Calculated properties

| crystal | symmetry | case | theory | remark | principal ²⁹Si hyperfine value (smallest in size) [MHz] | principal ²⁹Si hyperfine value (middle in size) [MHz] | principal ²⁹Si hyperfine value (largest in size) [MHz] |
|---|---|---|---|---|---|---|---|
| zinc-blende SiGe | F-43m | vacancy of Ge next to interstitial F, an ordered alloy, charge -1, spin 1, about Cs symmetry, nucleus: Si with 4 Ge at 2.40 to 2.41 Å, 2.41 Å from the atom with the most spin, mean of 2 alike | HSE | the isotropic part lacks core polarization | -7.26 | -8.23 | -15.5 |
| alpha-quartz SiO2 | P3221 | P on Si's site, charge 0, spin 1/2, about C2 symmetry, nucleus: Si with 4 O at 1.61 to 1.62 Å, 3.02 Å from the atom with the most spin, mean of 2 alike | HSE | this charge is never the stable one; the isotropic part lacks core polarization | 0.93 | 3.81 | 4.57 |
| Si-I | - | interstitial Sc atom (Sc<sub>i</sub>), charge +2, spin 1/2, about C3v symmetry, nucleus: Si with 4 Si at 2.35 Å, 5.97 Å from the atom with the most spin, mean of 3 alike | HSE | the isotropic part lacks core polarization | -12.0 | -12.1 | -13.7 |
| beta-Si<sub>3</sub>N<sub>4</sub> | - | defect pair of P at the Si position and O at the N position (P<sub>Si</sub>–O<sub>N</sub>), charge -1, spin 1/2, on the N site with 3 Si at a mean 1.73 Å, about C1 symmetry, nucleus: Si with 4 N at 1.72 to 1.74 Å, 2.58 Å from the atom with the most spin | HSE | this charge is never the stable one; the isotropic part lacks core polarization | -7.46 | -8.34 | -14.3 |
| Si2N2O | Cmc21 | P on Si's site next to interstitial H, charge -1, spin 1/2, about C1 symmetry, nucleus: Si with 1 O at 1.62 Å and 3 N at 1.73 to 1.74 Å, 3.11 Å from the atom with the most spin | HSE | this charge is never the stable one; the isotropic part lacks core polarization | -16.5 | -16.9 | -21.5 |
| 3C-SiC | F-43m | interstitial C, 3C polytype, charge +1, spin 1/2, about D2 symmetry, nucleus: Si with 4 C at 1.88 to 1.90 Å, 3.49 Å from the atom with the most spin, mean of 4 alike | HSE | the isotropic part lacks core polarization | -1.76 | -1.86 | -2.87 |
| ordered Hf<sub>0.5</sub>Zr<sub>0.5</sub>O<sub>2</sub> | No. 7 | Si at the Hf position (Si<sub>Hf</sub>), polar orthorhombic phase, Hf and Zr in alternate (001) planes, charge -1, spin 1/2, about C1 symmetry, nucleus: Si with 3 O at 1.67 to 1.70 Å, part of the defect and with the most spin | HSE | the isotropic part lacks core polarization | -1646 | -1648 | -1824 |